{"compound": "amorphous LaAlO₃ network", "system": "one He atom, at one cell's bottleneck, in a ring of 1 Al, 3 La and 4 O atoms, centred 1.21 Å from the nearest atom of the undisturbed glass, closest contact He to O 2.15 Å", "method": "transition-state theory on r2SCAN+rVV10", "remark": "not checked against measurements; a learned potential made the glass; bonds of the glass change; the top is approximate, as no saddle converged; uncertain by an order of magnitude or more; a real film may be far more permeable", "log₁₀ gas permeability in mol·m/(m²·s·Pa), that cell, dilute limit, 25 °C": -35.2, "log₁₀ gas permeability in mol·m/(m²·s·Pa), that cell, dilute limit, 200 °C": -27.1, "log₁₀ gas permeability in mol·m/(m²·s·Pa), that cell, dilute limit, 400 °C": -23.0}
{"compound": "amorphous HfAl₂O₅ network", "system": "one Ar atom, at the migration bottleneck of one glass model, centred 1.09 Å from the nearest atom before gas insertion, tightest contact 2.43 Å from guest Ar to host O", "method": "transition-state theory on r2SCAN+rVV10", "remark": "not checked against measurements; a learned potential made the glass; bonds of the glass change; one of the path's saddles is unconfirmed, so the barrier may be too low; uncertain by an order of magnitude or more; a real film may be far more permeable", "log₁₀ gas permeability in mol·m/(m²·s·Pa), that cell, dilute limit, 25 °C": -108.0, "log₁₀ gas permeability in mol·m/(m²·s·Pa), that cell, dilute limit, 200 °C": -73.4, "log₁₀ gas permeability in mol·m/(m²·s·Pa), that cell, dilute limit, 400 °C": -55.9}
{"compound": "amorphous GeSe₂ network", "system": "one Xe atom, at the migration bottleneck of one glass model, centred 2.04 Å from the nearest atom before gas insertion, tightest contact 3.29 Å from guest Xe to host Se", "method": "transition-state theory on r2SCAN+rVV10", "remark": "not checked against measurements; a learned potential made the glass; the top is approximate, as no saddle converged; uncertain by an order of magnitude or more; a real film may be far more permeable", "log₁₀ gas permeability in mol·m/(m²·s·Pa), that cell, dilute limit, 25 °C": -35.4, "log₁₀ gas permeability in mol·m/(m²·s·Pa), that cell, dilute limit, 200 °C": -27.5, "log₁₀ gas permeability in mol·m/(m²·s·Pa), that cell, dilute limit, 400 °C": -23.5}
{"compound": "amorphous TiSi₂O₆ network", "system": "one Ar atom", "method": "transition-state theory on r2SCAN on r2SCAN+rVV10 geometries", "remark": "not checked against measurements; a learned potential made the glass; uncertain by an order of magnitude or more; a real film may be far more permeable", "common logarithm of the infinite-dilution permeability in mol m⁻¹ s⁻¹ Pa⁻¹ at T = 25 °C (median of 5 supercells)": -41.0, "common logarithm of the infinite-dilution permeability in mol m⁻¹ s⁻¹ Pa⁻¹ at T = 200 °C (median of 5 supercells)": -31.1, "common logarithm of the infinite-dilution permeability in mol m⁻¹ s⁻¹ Pa⁻¹ at T = 400 °C (median of 5 supercells)": -26.1, "common logarithm of the infinite-dilution permeability in mol m⁻¹ s⁻¹ Pa⁻¹ at T = 900 °C (median of 5 supercells)": -21.0}
{"compound": "silicon-rich a-SiN:H ([H] = 13 at.%, cell composition Si₅₂N₅₆H₁₆)", "system": "one He atom", "method": "transition-state theory on PBE0-D3(BJ) on r2SCAN+rVV10 geometries", "remark": "not checked against measurements; the glass is a bond-switching model; uncertain by an order of magnitude or more; a real film may be far more permeable", "common logarithm of the infinite-dilution permeability in mol m⁻¹ s⁻¹ Pa⁻¹ at T = 25 °C (median of 5 supercells)": -34.6, "common logarithm of the infinite-dilution permeability in mol m⁻¹ s⁻¹ Pa⁻¹ at T = 200 °C (median of 5 supercells)": -26.8, "common logarithm of the infinite-dilution permeability in mol m⁻¹ s⁻¹ Pa⁻¹ at T = 400 °C (median of 5 supercells)": -22.8}
{"compound": "Si₂₈B₂₄N₅₄C₈H₁₀ model of amorphous SiBCN with 8 at.% hydrogen", "system": "one NO molecule, at one cell's bottleneck, in a ring of 5 Si, 2 B and 7 N atoms, centred 1.27 Å from the nearest atom of the undisturbed glass, closest contact N to H 2.08 Å", "method": "transition-state theory on r2SCAN+rVV10", "remark": "not checked against measurements; the glass is a bond-switching model; the search can miss sites where the gas takes an electron or reacts; may hold only below about 10^4 Pa; for the intact gas, which may also react with the glass; uncertain by an order of magnitude or more; a real film may be far more permeable", "log₁₀ gas permeability in mol·m/(m²·s·Pa), that cell, dilute limit, 25 °C": -29.0}
{"compound": "amorphous Y2Si2O7", "system": "one Kr atom, at one cell's bottleneck, in a ring of 4 Y, 3 Si and 7 O atoms, centred 0.24 Å from the nearest atom of the undisturbed glass, closest contact Kr to O 2.57 Å", "method": "transition-state theory on r2SCAN+rVV10", "remark": "not checked against measurements; a learned potential made the glass; bonds of the glass change; a lower path may be missing; uncertain by an order of magnitude or more; a real film may be far more permeable", "log₁₀ gas permeability in mol·m/(m²·s·Pa), that cell, dilute limit, 25 °C": -91.0, "log₁₀ gas permeability in mol·m/(m²·s·Pa), that cell, dilute limit, 200 °C": -62.7, "log₁₀ gas permeability in mol·m/(m²·s·Pa), that cell, dilute limit, 400 °C": -48.4, "log₁₀ gas permeability in mol·m/(m²·s·Pa), that cell, dilute limit, 900 °C": -33.8}
{"compound": "amorphous GeS₂ network", "system": "one Cl2 molecule", "method": "transition-state theory on rev-vdW-DF2 on r2SCAN+rVV10 geometries", "remark": "not checked against measurements; a learned potential made the glass; may hold only below about 10^3 Pa; for the intact gas, which may also react with the glass; uncertain by an order of magnitude or more; a real film may be far more permeable; in some cells the gas reacts beyond the saddle, or the barrier is only a lower bound for its path, or one of the path's saddles is unconfirmed, so the barrier may be too low", "common logarithm of the infinite-dilution permeability in mol m⁻¹ s⁻¹ Pa⁻¹ at T = 25 °C (median of 5 supercells)": -25.8}